DFT results

[DFT-r2SCAN] orthorhombic RhCoBaAsP (space group C222), (2,2) superlattice: ρ = 6.859 g/cm^3, avg. NN distance rNN = 2.515 Å, a = 5.516 Å, unit-cell edge length b = 12.89 Å, cell length c = 11.03 Å, avg. distance from P to its 4 NNs = 2.277 Å
[DFT-r2SCAN] trigonal Rh₂HfAsP (space group P3m1), (1,1) superlattice: ρ = 9.977 g/cm^3, avg. NN distance rNN = 2.419 Å, a = 3.934 Å, cell length c = 6.086 Å, avg. distance from P to its 7 NNs = 2.492 Å, avg. distance from As to its 7 NNs = 2.564 Å
[DFT-r2SCAN] CrP (space group P63/mmc): ρ = 5.667 g/cm^3, avg. NN distance rNN = 2.314 Å, a = 3.074 Å, cell length c = 5.943 Å, avg. distance from Cr to its 6 NNs = 2.314 Å [lab value: CrP (Pnma): density 5.5 g/cm³ (single crystal, 300 K, electrolytic crystals, specific gravity)]
[DFT-r2SCAN] tetragonal GaAu₃Se₄ (space group I-42m): ρ = 8.132 g/cm^3, avg. NN distance rNN = 2.483 Å, a = 5.832 Å, cell length c = 11.72 Å, avg. distance from Se to its 4 NNs = 2.531 Å
[DFT-r2SCAN] monoclinic Co₂PtCuO₄ (space group P2/m), (1,1) superlattice: ρ = 9.114 g/cm^3, avg. NN distance rNN = 1.905 Å, a = 4.888 Å, unit-cell edge length b = 2.806 Å, cell length c = 6.077 Å, lattice angle β of the conventional cell = 105.7 degrees
[DFT-r2SCAN] tetragonal Bi₂Hf (space group P4/nmm): ρ = 12.20 g/cm^3, avg. NN distance rNN = 3.077 Å, a = 4.306 Å, cell length c = 8.756 Å, avg. distance from Bi to its 5 NNs = 3.124 Å
[DFT-r2SCAN] triclinic In₂AuCuPd₆ (space group P-1), (2,2) superlattice: ρ = 11.89 g/cm^3, avg. NN distance rNN = 2.712 Å, a = 4.737 Å, unit-cell edge length b = 7.620 Å, cell length c = 9.480 Å, avg. distance from Cu to its 12 NNs = 2.794 Å
[DFT-HSE06] trigonal CuAgRbCsTe₂ (space group P3m1), (1,1) superlattice: ρ = 5.128 g/cm^3, avg. NN distance rNN = 3.086 Å, a = 4.693 Å, cell length c = 10.95 Å, avg. distance from Cs to its 12 NNs = 3.928 Å, avg. distance from Rb to its 12 NNs = 3.777 Å
[DFT-r2SCAN] tetragonal NiCoPt₆Fe₄ (space group P4/mmm), (2,2) superlattice: ρ = 15.29 g/cm^3, avg. NN distance rNN = 2.664 Å, a = 2.715 Å, cell length c = 44.55 Å, avg. distance from Ni to its 12 NNs = 2.664 Å, avg. distance from Co to its 12 NNs = 2.678 Å
[DFT-HSE06] tetragonal ZnMgC (space group P4/nmm), (3,3) superlattice: ρ = 4.565 g/cm^3, avg. NN distance rNN = 2.286 Å, a = 3.746 Å, cell length c = 15.82 Å, avg. distance from Mg to its 4 NNs = 2.302 Å, avg. distance from Zn to its 4 NNs = 2.279 Å
[DFT-PBEsol] tetragonal SnCo₂Cu (space group P4/mmm): ρ = 9.855 g/cm^3, avg. NN distance rNN = 2.588 Å, a = 3.784 Å, cell length c = 3.531 Å, avg. distance from Cu to its 14 NNs = 2.748 Å
[DFT-r2SCAN] tetragonal Au₄K₂AsP (space group I-4), (1,1) superlattice: ρ = 6.446 g/cm^3, avg. NN distance rNN = 2.652 Å, a = 5.752 Å, cell length c = 15.14 Å, avg. distance from P to its 4 NNs = 2.322 Å, avg. distance from As to its 4 NNs = 2.449 Å
[DFT-PBEsol] monoclinic Mn₄TiTaB₂ (space group C2/m), (2,2) superlattice: ρ = 9.274 g/cm^3, avg. NN distance rNN = 2.158 Å, a = 8.722 Å, unit-cell edge length b = 2.925 Å, cell length c = 13.20 Å, lattice angle β of the conventional cell = 90.03 degrees
[DFT-r2SCAN] tetragonal RhRuMoW (space group P4/mmm), (2,2) superlattice: ρ = 13.69 g/cm^3, avg. NN distance rNN = 2.735 Å, a = 2.757 Å, cell length c = 15.45 Å, avg. distance from Rh to its 12 NNs = 2.754 Å, avg. distance from Ru to its 12 NNs = 2.742 Å
[DFT-r2SCAN] monoclinic ZrHfMg (space group P2₁/m), (2,2) superlattice: ρ = 7.066 g/cm^3, avg. NN distance rNN = 3.094 Å, a = 8.563 Å, unit-cell edge length b = 3.216 Å, cell length c = 10.70 Å, lattice angle β of the conventional cell = 110.3 degrees
[DFT-r2SCAN] tetragonal NiRu (space group P4/nmm): ρ = 10.95 g/cm^3, avg. NN distance rNN = 2.520 Å, a = 2.619 Å, cell length c = 7.068 Å, avg. distance from Ru to its 12 NNs = 2.607 Å
[DFT-PBEsol] trigonal SnCrVC (space group P-3m1): ρ = 7.552 g/cm^3, avg. NN distance rNN = 2.211 Å, a = 3.059 Å, cell length c = 12.68 Å, avg. distance from Sn to its 12 NNs = 2.942 Å
[DFT-r2SCAN] NbRuCo (space group P63/mmc): ρ = 10.27 g/cm^3, avg. NN distance rNN = 2.508 Å, a = 4.216 Å, cell length c = 5.312 Å, avg. distance from Nb to its 11 NNs = 2.659 Å
[DFT-PBEsol] tetragonal NiCo (space group P4/nmm), (2,2) superlattice: ρ = 9.439 g/cm^3, avg. NN distance rNN = 2.439 Å, a = 2.439 Å, cell length c = 6.958 Å, avg. distance from Ni to its 12 NNs = 2.451 Å, avg. distance from Co to its 12 NNs = 2.441 Å
[DFT-r2SCAN] orthorhombic W₆CrV (space group Pmmn), (2,2) superlattice: ρ = 16.59 g/cm^3, avg. NN distance rNN = 2.678 Å, a = 3.117 Å, unit-cell edge length b = 4.411 Å, cell length c = 17.56 Å, avg. distance from V to its 8 NNs = 2.699 Å
[DFT-r2SCAN] monoclinic Y₂SiGe (space group C2/m), (2,2) superlattice: ρ = 5.212 g/cm^3, avg. NN distance rNN = 2.749 Å, a = 10.64 Å, unit-cell edge length b = 4.287 Å, cell length c = 7.782 Å, lattice angle β of the conventional cell = 90.05 degrees
[DFT-PBEsol] MoWPt4Co2 (space group C2/m), 2 + 2 superlattice: ρ = 17.70 g/cm^3, avg. NN distance rNN = 2.628 Å, a = 9.457 Å, unit-cell edge length b = 5.337 Å, cell length c = 8.760 Å, lattice angle β of the conventional cell = 90.01 degrees
[DFT-r2SCAN] monoclinic HgZnAs₂P₂ (space group C2), (1,1) superlattice: ρ = 5.999 g/cm^3, avg. NN distance rNN = 2.388 Å, a = 10.59 Å, unit-cell edge length b = 4.463 Å, cell length c = 7.417 Å, lattice angle β of the conventional cell = 131.0 degrees
[DFT-PBEsol] tetragonal Co₃MoNb₂Ti₂ (space group P4/mmm), (4,4) superlattice: ρ = 8.241 g/cm^3, avg. NN distance rNN = 2.613 Å, a = 3.067 Å, cell length c = 23.75 Å, avg. distance from Ti to its 14 NNs = 2.780 Å, avg. distance from Nb to its 14 NNs = 2.825 Å
[DFT-r2SCAN] trigonal NbZrC (space group P3m1), (3,3) superlattice: ρ = 6.965 g/cm^3, avg. NN distance rNN = 2.244 Å, a = 3.221 Å, cell length c = 15.61 Å, avg. distance from Nb to its 3 NNs = 2.213 Å, avg. distance from Zr to its 3 NNs = 2.289 Å
[DFT-r2SCAN] A15 Ta₃Ge: ρ = 14.96 g/cm^3, avg. NN distance rNN = 2.651 Å, a = 5.151 Å, avg. distance from Ta to its 14 NNs = 2.993 Å [lab value: Ta3Ge (Fe3P type, I-4): density 14.83 g/cm³ (X-ray density, X-ray powder diffraction)]
[DFT-PBEsol] tetragonal AuCoCaSiGe (space group P-4m2), (2,2) superlattice: ρ = 7.692 g/cm^3, avg. NN distance rNN = 2.565 Å, a = 4.083 Å, cell length c = 10.28 Å, avg. distance from Si to its 5 NNs = 2.405 Å, avg. distance from Ge to its 5 NNs = 2.486 Å
[DFT-r2SCAN] Hf2Zr2FeCoNi2 (space group Amm2), 1 + 1 superlattice: ρ = 10.01 g/cm^3, avg. NN distance rNN = 2.639 Å, a = 8.264 Å, unit-cell edge length b = 3.201 Å, cell length c = 9.675 Å, avg. distance from Co to its 9 NNs = 2.667 Å
[DFT-r2SCAN] trigonal Al₂PtIr (space group P-3m1), (3,3) superlattice: ρ = 13.15 g/cm^3, avg. NN distance rNN = 2.585 Å, a = 4.277 Å, cell length c = 10.56 Å, avg. distance from Ir to its 8 NNs = 2.616 Å, avg. distance from Pt to its 8 NNs = 2.636 Å
[DFT-r2SCAN] orthorhombic AgRhZr₄ (space group Cmmm): ρ = 7.896 g/cm^3, avg. NN distance rNN = 2.910 Å, a = 4.717 Å, unit-cell edge length b = 10.90 Å, cell length c = 4.708 Å, avg. distance from Ag to its 8 NNs = 2.912 Å
[DFT-r2SCAN] Au3InBiSb (space group Cmmm), 1 + 1 superlattice: ρ = 11.99 g/cm^3, avg. NN distance rNN = 2.833 Å, a = 5.756 Å, unit-cell edge length b = 17.32 Å, cell length c = 5.762 Å, avg. distance from Sb to its 6 NNs = 2.876 Å
[DFT-PBEsol] TiTaMoCo (space group Imm2): ρ = 10.83 g/cm^3, avg. NN distance rNN = 2.655 Å, a = 3.179 Å, unit-cell edge length b = 4.276 Å, cell length c = 8.656 Å, avg. distance from Ta to its 14 NNs = 2.853 Å